Computed values

With PBEsol+DMFT, we obtain for Zr2MoGe2 (space group P4/mbm) a largest persistent d-electron local moment in the paramagnet of 0.082 Bohr magnetons, a largest unscreened (instantaneous) d-shell local moment of 1.745 Bohr magnetons and a m*/m_band of 1.067. Calculations on Cr_Ga in 3C-gallium phosphide (substituted fraction x = 1/27) with PBEsol+DMFT yield a largest persistent d-electron local moment in the paramagnet of 3.276 Bohr magnetons and a largest unscreened (instantaneous) d-shell local moment of 3.524 Bohr magnetons. With PBEsol+DMFT, we obtain for neutral V_S (next to 3 In and 1 Sn) in manganese tin indium sulfide (MnSnIn4S8) (space group R3m, rhombohedral) (supercell of 28 atoms) (remark: not the ground state) a largest persistent d-electron local moment in the paramagnet of 4.089 Bohr magnetons and a largest unscreened (instantaneous) d-shell local moment of 4.179 Bohr magnetons. Calculations on barium ruthenium aluminum oxide (Ba2RuAlO6) (space group Fm-3m, cubic) with PBEsol+DMFT (remark: not the ground state) yield a largest persistent d-electron local moment in the paramagnet of 2.300 Bohr magnetons and a largest unscreened (instantaneous) d-shell local moment of 2.625 Bohr magnetons. Calculations on Mg15Mn intermetallic (space group P-6m2, hexagonal) with PBEsol+DMFT yield a largest persistent d-electron local moment in the paramagnet of 3.133 Bohr magnetons and a largest unscreened (instantaneous) d-shell local moment of 3.265 Bohr magnetons. Calculations on Al_Zn (site 1 of 2) in CrZn6 intermetallic (space group I4/mmm, tetragonal) (substituted fraction x = 1/24) with PBEsol+DMFT yield a largest persistent d-electron local moment in the paramagnet of 0.888 Bohr magnetons and a largest unscreened (instantaneous) d-shell local moment of 2.190 Bohr magnetons. Calculations on LaNb2Al4 intermetallic (space group I4/mmm, tetragonal) with PBEsol+DMFT yield a largest persistent d-electron local moment in the paramagnet of 0.144 Bohr magnetons, a largest unscreened (instantaneous) d-shell local moment of 1.766 Bohr magnetons and a m*/m_band of 1.071. With PBEsol+DMFT, we obtain for the (100) surface of yttrium nickel antimonide (YNi4Sb2) (space group P4_2/mnm, tetragonal) (11.1 Å thin film) a largest persistent d-electron local moment in the paramagnet of 0.230 Bohr magnetons, a largest unscreened (instantaneous) d-shell local moment of 1.001 Bohr magnetons and a m*/m_band of 1.494.